| Crystal | Space group | Case | Theory | Remark | Highest zone-center phonon [cm⁻¹] |
|---|---|---|---|---|---|
| CdHgSTe | R3m | -3.6% biaxial strain in the (10-10) plane, other dimensions held | MACE-MPA-0 (machine-learned potential) | without LO-TO splitting | 274 |
| NaAg₃SiSe₄ | P4̄3m, #215 | - | PBEsol | without LO-TO splitting | 365 |
| MoPt2-type VPt₂ | - | (001) plane strained biaxially by +2% | HSE06 | without LO-TO splitting | 216 |
| AlSeH | P1, #1 | at the lattice parameters of GaSeH | MACE-MPA-0+D3(BJ) (machine-learned potential) | doubtful; without LO-TO splitting | 4103 |
| NbW | Fd3̄m, #227 | -3% [001] uniaxial strain | r²SCAN | without LO-TO splitting | 257 |
| Ag2BrCl | Cmmm | - | AM05 | without LO-TO splitting | 197 |
| Ta₂Mo₃ | I4/mmm, #139 | at the lattice parameters of W₂Mo₃ | PBEsol | without LO-TO splitting | 281 |
| Al₃BN₃P | P3m1, #156 | at the lattice parameters of Ga₃BN₃P | r²SCAN | without LO-TO splitting | 847 |
| CaMgAgY | F4̄3m, #216 | +1.2% [110] uniaxial strain | HSE06 | without LO-TO splitting | 222 |
| Zr₂W₂C₃ | R3̄m, #166 | - | PET-OMat-S (machine-learned potential) | without LO-TO splitting | 653 |
| Ca₂Rh₃Ni₂B₄ | Fmmm, #69 | - | PBEsol | without LO-TO splitting | 700 |
| RbCaAuS₂ | Cmme, #67 | - | PBEsol | without LO-TO splitting | 351 |
| Rh₇In | Fm3̄m, #225 | - | vdW-DF-cx | without LO-TO splitting | 266 |
| Hf₃In | Pm3̄n, #223 | pressurized to 6 GPa | SG4 | without LO-TO splitting | 218 |
| Zn₂SiO₄ | I4̄2m, #121 | - | PBEsol | without LO-TO splitting | 887 |
| CdHgZn₂S₄ | P4̄2m, #111 | applied [110]–[001] shear of +1.8% | PET-OMAD-S (machine-learned potential) | without LO-TO splitting | 302 |